First-principles data

Q: What does optB88-vdW//rev-vdW-DF2 give for CH3CHI adsorbed on Ru(0001) precovered with 1.3 dmbd per nm² (1.59 nm² cell, dmbd: 2,3-dimethylbutadiene) (remark: the same calculation in rev-vdW-DF2 missed its lab check on clean surfaces; the clean surface's cell may differ in width)?
A: The change in adsorption energy from the clean surface (positive if weaker) is 0.05 eV.